DFT results

DFT (PBEsol) predicts that InNb2Zr2 in No. 129 has a volume of 20.1 Å³ per atom.

r2SCAN+U gives Zn3MoO4 in P-4m2 a volume of 12.5 Å³ per atom.

r2SCAN+rVV10 gives Be4CdTe5 in No. 115 a volume of 24.7 Å³ per atom.

r2SCAN+rVV10 gives RuRh3In4 in Im-3m a volume of 16.2 Å³ per atom.